Simulation summary

Compound  Symmetry  Case  Theory  Remark  Result
splitting of adsorbed Al(CH3CH(CH2)CH3)2Cl into surface-bound Al(CH3CH(CH2)CH3)2 and one chlorine adatom on the aluminum-terminated (110) face of Al3Ta  -  -  optB88-vdW//rev-vdW-DF2  the same calculation in rev-vdW-DF2 missed its lab check  apparent activation energy relative to the gas-phase reactant -1.41 eV
gaseous BCl(NEt2)⁻  -  singlet, anion of: chloro(diethylamido)boron  ωB97X-D3(BJ)  -  zero-point energy EZP 3.888 eV
amorphous SiO2 with 4.1 OH per nm²  -  MoOF4 adsorbed on a full inhibitor layer of (dimethylamino)trimethylsilane (bound by SiMe3(NMe2) + H* → SiC3H9* + C2H7N; 2.8 per nm²), 1.45 nm² cell, gas at 10 Pa  transition-state theory on HSE06-D3(BJ)//r²SCAN+rVV10  not checked against measurements; one patch of a glass that a learned potential made; the slab has a lower form; with estimated vibrations  log₁₀ of the equilibrium fractional surface coverage of the undissociated molecule at 400 °C, reactions excluded -8.8
gas-phase reaction Al(CH3)2Cp → Al(CH3) + cyclo[CH(CH3)CHCHCHCH]  -  -  transition-state theory on ωB97M(2)//PBE0-D3(BJ) with Lindemann falloff  the same calculation in ωB97M-V missed its lab check on main-group rates  log10 of the pressure-dependent rate constant in s⁻¹ at 300 °C and 100 Pa of N2 -16.6
beta-silicon nitride  P6_3/m  substitutional Y on the Si site, charge -2, spin 1/2, about Cs symmetry, nucleus: Si with 4 N at 1.72 to 1.73 Å, 7.39 Å from the atom with the most spin  hybrid DFT (HSE06)  this charge is never the stable one; the isotropic part lacks core polarization  ²⁹Si Fermi contact term -10.2 MHz; A_dip(²⁹Si) (A∥ = A_iso + 2A_dip) -0.55 MHz
InGaZnO4 in the amorphous phase  -  Ga atom (neighbours O at 1.81, 1.83, 1.86 and 1.90 Å; nearest metal Zn at 2.93 Å; 3.64 Å from the defect) at interstitial H (charge +1; as a hydroxyl; nearest metals In at 2.6 Å, In at 2.7 Å, Ga at 3.0 Å, Ga at 3.0 Å and Zn at 3.4 Å)  LAK ΔSCF on r²SCAN geometries  not checked against measurements; a learned potential made the glass; without the cell's charged background, about 0.2 eV higher per unit of positive charge  Ga 2p XPS binding energy shift vs. the mean over Ga atoms in the defect-free film -0.11 eV
zinc-blende GaAs  F-43m  Be on Ga's site, charge -1, no free-carrier scattering, 1e20 defects/cm³  r²SCAN + T-matrix and Boltzmann transport  this method missed its lab check on dopants that give free carriers; the defect's scattering is probably a little low  ⟨τph-def⁻¹⟩ at 0.5 THz 0.0097 ns⁻¹; ⟨τph-def⁻¹⟩ at 1 THz 0.18 ns⁻¹; ⟨τph-def⁻¹⟩ at 1.5 THz 1.2 ns⁻¹; ⟨τph-def⁻¹⟩ at 2 THz 7.7 ns⁻¹; ⟨τph-def⁻¹⟩ at 3 THz 57 ns⁻¹; ⟨τph-def⁻¹⟩ at 4 THz 35 ns⁻¹
Rh2Si  Pnma  Rh interstitial  DFT (r2SCAN)  not checked against measurements  migration volume along c 0.4 Å3; Vineyard attempt frequency along c 20 THz; magnitude of the imaginary frequency at the saddle point along c 1.4 THz
the second intermediate in the aqueous cleavage of the Sb-O bond of Sb(OH)2-OSb(OH)2 (a cluster model of the native oxide of a III-V compound of Sb) by HF with H3O⁺  -  3 further explicit waters, etchant at 1 mol/L, its parts already together, associative path; at this point: adduct  B3LYP-D4/C-PCM  -  r(Sb–O_leaving) 2.093 Å; new Sb–F bond length 2.112 Å; ∠(new ligand–central atom–leaving group) 85 degrees
a-In–Ga–Zn–O with cation ratio In:Ga:Zn = 1:1:2  -  O atom (neighbours Zn at 1.87 Å (which has 3 O), Zn at 1.97 Å (4 O), In at 2.05 Å (6 O); 4.19 Å from the defect) at an O vacancy holding one H (charge 0; as H on metal; the missing O was bonded to 1 Ga and 2 Zn; nearest metals Ga at 1.8 Å, Zn at 2.1 Å, Zn at 2.7 Å, Zn at 2.8 Å and Zn at 3.7 Å)  HSE06 on r²SCAN geometries  not checked against measurements; a learned potential made the glass; it may ionize in a larger cell; this form is never the stable one in HSE06  isotropic ¹⁷O hyperfine constant a_iso -62.1 MHz; ¹⁷O hyperfine tensor eigenvalue closest to zero -50.7 MHz; ¹⁷O hyperfine tensor eigenvalue of second-largest magnitude -51.4 MHz; largest-magnitude principal value of the ¹⁷O hyperfine tensor -84.2 MHz
gaseous MoO(NMe2)⁺  -  triplet, cation of: (dimethylamido)oxomolybdenum  r²SCAN-D4//ωB97X-D3(BJ)  the singlet is spin-contaminated, so the true gap may differ much  singlet–triplet electronic energy gap (ES − ET) 0.11 eV
amorphous Ga2O3  -  O atom (bonded to 3 Ga; 3.22 Å from the defect) at an O vacancy holding one H (charge -1; as H on metal; the missing O was bonded to 3 Ga; nearest metals Ga at 1.7 Å, Ga at 1.9 Å, Ga at 2.3 Å, Ga at 3.4 Å and Ga at 3.6 Å)  DFT (r2SCAN)  not checked against measurements; a learned potential made the glass; metals trap two of the electrons, and in HSE06 such forms are almost never as stable as charge +1; without the cell's charged background, about 0.2 eV higher per unit of positive charge; with the core hole its sign may differ  initial-state oxygen 1s core-electron binding energy minus its mean value in the film without defects 0.28 eV; O 1s binding energy shift without final-state effects, relative to the same atom in the absence of the defect 0.07 eV
gas-phase dissociative electron attachment e⁻ + Ta(NtBu)(NH2) → Ta(NtBu)⁻ + NH2  -  -  PBE0-D3(BJ)//ωB97X-D3(BJ)  not checked against measurements  thermochemical reaction threshold ΔE(0 K) 3.55 eV
amorphous Ga-Zn oxide (Ga:Zn = 1:5)  -  O atom (bonded to 4 Zn; 2.92 Å from the defect) at an O vacancy holding one H (charge -1; as H on metal; the missing O was bonded to 4 Zn; nearest metals Zn at 1.4 Å, Zn at 1.6 Å, Zn at 1.8 Å, Zn at 2.2 Å and Zn at 3.6 Å)  DFT (r2SCAN)  not checked against measurements; a learned potential made the glass; metals trap two of the electrons, and in HSE06 such forms are almost never as stable as charge +1; without the cell's charged background, about 0.2 eV higher per unit of positive charge; with the core hole its sign may differ  initial-state oxygen 1s core-electron binding energy minus its mean value in the film without defects 0.24 eV; O 1s binding energy shift without final-state effects, relative to the same atom in the absence of the defect 0.07 eV
reaction Me-amd* + HI* → HMe-amd* + I* on Ni(111)  -  HMe-amd: N,N'-dimethylacetamidine, Me-amd: N,N'-dimethylacetamidinate  optB88-vdW//rev-vdW-DF2  the same calculation in rev-vdW-DF2 missed its lab check  activation energy relative to the separately adsorbed reactants 0.08 eV
a-In–Ga–Zn–O with cation ratio In:Ga:Zn = 2:2:1  -  O atom (bonded to 2 In and 2 Zn; 3.12 Å from the defect) at interstitial H (charge +1; as a hydroxyl; nearest metals Zn at 2.3 Å, In at 2.5 Å, Zn at 2.6 Å, In at 2.6 Å and In at 2.8 Å)  LAK on r²SCAN geometries  such values missed their lab check; a learned potential made the glass  ¹⁷O quadrupolar coupling constant C_Q 1.42 MHz